Computed values

r2SCAN+rVV10 run on MoF₆ on OH-terminated hexagonal La₂O₃(0001) with 10.0 OH per square nanometre, molecular adsorption, coverage 0.83 nm⁻² (remark: one of several forms of this termination; the surface is metastable, as it has a lower form; a bond of the surface opens) finished: shortest bond from adsorbate F to surface La = 2.55 Å, shortest bond from adsorbate Mo to surface O = 1.75 Å, shortest hydrogen bond (O-H···F, from the surface's H to the acceptor) = 1.76 Å, largest change in Mo-F bond length on adsorption = 0.229 Å
r2SCAN+rVV10 run on amorphous HfO2 with 6.7 OH per nm², inhibitor layer of 1,2,4-triazole (bound by triazole + OH* → C2H2N3* + H2O), 1.19 nm² cell, 0.8 molecules per nm² (remark: one patch of a glass that a learned potential made) finished: fraction of the surface covered by the molecules' van der Waals spheres = 0.15, diameter of the widest opening = 9.2 Å, mean height of the molecules' top atoms above the surface = 1.8 Å